Computed values

r2SCAN meta-GGA gives Ta3TiCa4N8 in R-3m an electrons per atom (filled shells, Ti 3d) of 2.3, a band centre from the Fermi level (filled shells, Ti 3d) of -3.92 eV, an electrons per atom (filled shells, Ta 5d) of 2.9, a band centre from the Fermi level (filled shells, Ta 5d) of -4.94 eV, an electrons per atom (filled shells, N 2p) of 4.4 and a band centre from the Fermi level (filled shells, N 2p) of -4.57 eV. r2SCAN meta-GGA predicts that PdAg2F5 in C2/c has a mean Bader charge (Ag) of 0.82 e, a mean Bader charge (Pd) of 1.57 e and a mean Bader charge (F) of -0.64 e.